DFT results

β-Si$_3$N$_4$ (P6$_3$/m, No. 176), Pb atom occupying a Si lattice site ($\mathrm{Pb_{Si}}$), charge -1, spin 1/2, about Cs symmetry, nucleus: N with 2 Si at 1.66 Å and 1 Pb at 2.13 Å, 2.13 Å from the atom with the most spin / PBEsol on HSE06 geometries (remark: this charge is never the stable one) / a$_{iso}$(¹⁴N): 32.1 MHz / dipolar hyperfine coupling T of ¹⁴N (A∥ = A$_{iso}$ + 2T): 4.85 MHz / e²Qq/h (¹⁴N): -1.96 MHz / atomic spin population (Voronoi partitioning): 0.096 electrons
wurtzite AlN (P63mc), Li on Al's site next to Li on Al's site, charge -1, spin 1/2, about C1 symmetry, nucleus: N with 4 Al at 1.88 to 1.90 Å, 3.48 Å from the atom with the most spin / DD-PBE0 on HSE06 geometries (remark: the ground state is unsure) / a$_{iso}$(¹⁴N): 4.87 MHz / dipolar hyperfine coupling T of ¹⁴N (A∥ = A$_{iso}$ + 2T): 1.28 MHz / e²Qq/h (¹⁴N): 0.20 MHz / atomic spin population (Voronoi partitioning): 0.022 electrons
BN (F-43m, No. 216), vanadium atom occupying a B lattice site, charge +1, spin 1/2, about D2d symmetry, nucleus: N with 3 B at 1.55 to 1.57 Å and 1 V at 1.79 Å, 1.79 Å from the atom with the most spin, mean of 4 alike / hybrid DFT (HSE06) / a$_{iso}$(¹⁴N): -4.28 MHz / dipolar hyperfine coupling T of ¹⁴N (A∥ = A$_{iso}$ + 2T): 1.04 MHz / e²Qq/h (¹⁴N): -1.27 MHz / η: 0.44 / atomic spin population (Voronoi partitioning): -0.001 electrons / PAW-sphere s spin population of the atom: -0.002 electrons
wurtzite GaN (P6$_3$mc, No. 186), B atom occupying a Ga lattice site paired with an Al atom occupying a Ga lattice site ($\mathrm{B_{Ga}}$–$\mathrm{Al_{Ga}}$), charge +1, spin 1/2, about Cs symmetry, nucleus: N with 4 Ga at 1.95 Å, 2.98 Å from the atom with the most spin, mean of 2 alike / hybrid DFT (HSE06) / a$_{iso}$(¹⁴N): 3.84 MHz / dipolar hyperfine coupling T of ¹⁴N (A∥ = A$_{iso}$ + 2T): 2.39 MHz / e²Qq/h (¹⁴N): 0.17 MHz / η: 0.12 / atomic spin population (Voronoi partitioning): 0.041 electrons / PAW-sphere s spin population of the atom: 0.002 electrons
Si$_2$N$_2$O (Cmc2$_1$, No. 36), F atom occupying an O lattice site paired with a B atom occupying a Si lattice site ($\mathrm{F_{O}}$–$\mathrm{B_{Si}}$), charge -1, spin 1/2, about C1 symmetry, nucleus: N with 3 Si at 1.69 to 1.79 Å, 1.79 Å from the atom with the most spin / r2SCAN on HSE06 geometries (remark: this charge is never the stable one; in a test radical the isotropic part was over 25% off the all-electron value) / a$_{iso}$(¹⁴N): 11.2 MHz / dipolar hyperfine coupling T of ¹⁴N (A∥ = A$_{iso}$ + 2T): 1.27 MHz
HfZrO$_4$ (Pc, No. 7), N atom occupying an O lattice site paired with a Ga atom occupying a Hf lattice site ($\mathrm{N_{O}}$–$\mathrm{Ga_{Hf}}$), polar orthorhombic phase, Hf and Zr in alternate (001) planes, charge -1, spin 1/2, on the O site with 2 Hf and 1 Zr at a mean 2.11 Å, about C1 symmetry, nucleus: N with 1 Ga at 1.95 Å, 1 Hf at 2.22 Å and 1 Zr at 2.25 Å, part of the defect and with the most spin / r2SCAN on HSE06 geometries (remark: this charge is never the stable one; in a test radical the isotropic part was over 25% off the all-electron value) / a$_{iso}$(¹⁴N): 50.5 MHz / dipolar hyperfine coupling T of ¹⁴N (A∥ = A$_{iso}$ + 2T): 38.5 MHz
diamond cubic Si (Fd-3m, No. 227), N at an interstitial site paired with Bi at a substitutional site ($\mathrm{N_{i}}$–$\mathrm{Bi_{Si}}$), charge +1, spin 1/2, about Cs symmetry, nucleus: N with 3 Si at 1.73 to 1.76 Å, part of the defect, 1.73 Å from the atom with the most spin / DD-PBE0 on HSE06 geometries (remark: sensitive to the k-mesh; rough, as it's sensitive to the k-mesh) / a$_{iso}$(¹⁴N): 8.05 MHz / dipolar hyperfine coupling T of ¹⁴N (A∥ = A$_{iso}$ + 2T): 1.19 MHz
low quartz (SiO$_2$), Li at an interstitial site paired with a N atom occupying an O lattice site ($\mathrm{Li_{i}}$–$\mathrm{N_{O}}$), charge +1, spin 1/2, about C1 symmetry, nucleus: N with 2 Si at 1.72 to 1.73 Å and 1 Li at 2.00 Å, part of the defect and with the most spin / DD-PBE0 on HSE06 geometries / a$_{iso}$(¹⁴N): 29.0 MHz / dipolar hyperfine coupling T of ¹⁴N (A∥ = A$_{iso}$ + 2T): 40.6 MHz / e²Qq/h (¹⁴N): 5.88 MHz / atomic spin population (Voronoi partitioning): 0.899 electrons